compound & system & theory & remark & calculated band gap change of the undoped host at the same electron concentration in a jellium background [eV] & increase in the optical gap ΔE$_{g}$,opt (undoped host, equal electron density in jellium) [eV] & optical effective mass for the same electron doping modelled by a uniform neutralising background instead of dopants [m_0] & unscreened ħω_p (undoped host, same electron count, jellium background) [eV] \\
\hline
InGaZnO$_{4}$:Zr (R3m, 11.1% substitution on the In site, [Zr] = 1.4×10²¹ cm⁻³) & crystal with separate Ga and Zn layers, neutral dopants in a periodic supercell, undoped r2SCAN lattice parameters, without SOC & TASK on r²SCAN geometries & the same calculation in HSE06 missed its lab check & -0.034 & 1.243 & 0.473 & 1.99 \\